Calculated properties

Q: What does MACE-MPA-0 (machine-learned potential) give for quartz-type GeO$_{2}$?
A: The total energy with respect to the P3221 structure is 0.00 meV per atom.

Task: estimate the PET-MAD-S 1.6 (machine-learned potential) result for Se (Pm$\bar{3}$m) (remark: doubtful: it includes the strain energy of another functional's geometry).
Answer: total energy with respect to the P3221 structure 240.5 meV per atom

Task: estimate the MACE-MPA-0 (machine-learned potential) result for AlBiO$_{4}$ (P3$_{1}$21).
Answer: total energy with respect to the P3221 structure 0.00 meV per atom

Task: estimate the PET-OMat-S (machine-learned potential) result for S (P3$_{1}$21) (remark: doubtful: it includes the strain energy of another functional's geometry).
Answer: total energy with respect to the P3221 structure -1.13 meV per atom

Task: estimate the PBE+D3 result for low cristobalite (SiO$_{2}$).
Answer: total energy with respect to the P3221 structure 11.28 meV per atom